DFT results

1. SrSbO2Cl (space group P2_1/m, No. 11): r²SCAN formation energy per atom -2.32 eV/atom
2. Mn2La (space group Fd-3m, No. 227): DFT-LDA (remark: not the ground state) formation energy per atom 0.36 eV/atom
3. TiTe (space group P-6m2, No. 187): GGA-PBEsol formation energy per atom -0.72 eV/atom
4. GeAsSe (space group C2/m, No. 12): r²SCAN+D3(BJ) formation energy per atom -0.14 eV/atom
5. GeInBiSe (space group P3m1): PBEsol+D3 (remark: doubtful: it includes the strain energy of another functional's geometry) formation energy per atom -0.16 eV/atom
6. Ti2I5Br (space group Amm2): TM (remark: doubtful: it includes the strain energy of another functional's geometry) formation energy per atom -1.15 eV/atom
7. La2Ni2SnSiN2 (space group P4mm), 1 + 1 superlattice: r²SCAN formation energy per atom -0.99 eV/atom
8. fergusonite NbYO4: r²SCAN formation energy per atom -3.53 eV/atom
9. NiSrS3 (space group P6_3/mmc, No. 194): DFT-LDA (remark: doubtful: it includes the strain energy of another functional's geometry) formation energy per atom -0.99 eV/atom
10. V4NbTa (space group F-43m, No. 216): SevenNet-l3i5 (machine-learned potential) formation energy per atom -0.07 eV/atom
11. InAu3Cu3Ag (space group P-6m2, No. 187), 3 + 3 superlattice: GGA-PBEsol formation energy per atom -0.02 eV/atom
12. WTaHf2Si2 (space group Pmn2_1, No. 31), 2 + 2 superlattice: r²SCAN+rVV10 formation energy per atom -0.75 eV/atom
13. La2SeSF2 (space group P4mm, No. 99), 1 + 1 superlattice: RPA@r²SCAN formation energy per atom -3.28 eV/atom
14. GaRuSc (space group Imma, No. 74): GGA-PBEsol formation energy per atom -0.60 eV/atom
15. InMg2CaO (space group P4/mmm, No. 123): LAK (remark: doubtful: it includes the strain energy of another functional's geometry) formation energy per atom -1.16 eV/atom
16. GeSiC (space group I-4m2, No. 119): LAK (remark: doubtful: it includes the strain energy of another functional's geometry) formation energy per atom 0.39 eV/atom
17. BiSnIn4Au4 (space group P3m1, No. 156), 2 + 2 superlattice: GGA-PBEsol formation energy per atom -0.04 eV/atom
18. Bi2HgAgSr2 (space group P3m1, No. 156), 2 + 2 superlattice: PET-MAD-S 1.6 (machine-learned potential) formation energy per atom -0.68 eV/atom
19. NiCoWMo (space group P4/mmm, No. 123), 2 + 2 superlattice: HSE (remark: doubtful: it includes the strain energy of another functional's geometry) formation energy per atom 0.15 eV/atom
20. AlGaTe2 (space group P4/mmm), 1 + 1 superlattice: r²SCAN formation energy per atom -0.23 eV/atom
21. GaAlTi4O2 (space group P-3m1, No. 164), 2 + 2 superlattice: r²SCAN formation energy per atom -1.61 eV/atom
22. EuHCl (space group P4/nmm, No. 129): r²SCAN formation energy per atom -1.78 eV/atom
23. AlZr2 (space group Cmcm, No. 63): r²SCAN formation energy per atom -0.32 eV/atom
24. Ir2FeMnHf4 (space group P4/mmm, No. 123), 1 + 1 superlattice: GGA-PBEsol formation energy per atom -0.66 eV/atom
25. CaSrO2 (space group R-3m, No. 166), 1 + 1 superlattice: GGA-PBEsol formation energy per atom -2.92 eV/atom
26. Cu3Sn (space group I4/mmm): vdW-DF3-opt1 formation energy per atom 0.05 eV/atom [observed: Cu3Sn (ε): formation enthalpy -31 kJ/mol (298 K)]
27. NbTaAs4 (space group P2/m, No. 10), 1 + 1 superlattice: DFT-LDA (remark: doubtful: it includes the strain energy of another functional's geometry) formation energy per atom -0.55 eV/atom
28. ZnTiHfN (space group P2/c, No. 13), 2 + 2 superlattice: PET-OMAD-S (machine-learned potential) formation energy per atom -1.12 eV/atom
29. CaSn2S3 (space group P-3m1): DFT-LDA formation energy per atom -1.10 eV/atom
30. CuZr2AsP (space group P3m1, No. 156), 2 + 2 superlattice: SCAN+rVV10 (remark: doubtful: it includes the strain energy of another functional's geometry) formation energy per atom -1.04 eV/atom
31. Ba3PtPd4Au4 (space group C2/m), 1 + 1 superlattice: HSE formation energy per atom -0.68 eV/atom
32. MgMnSe2 (space group P4/nmm), 4 + 4 superlattice: PET-OMat-S (machine-learned potential) (remark: not the ground state) formation energy per atom -0.80 eV/atom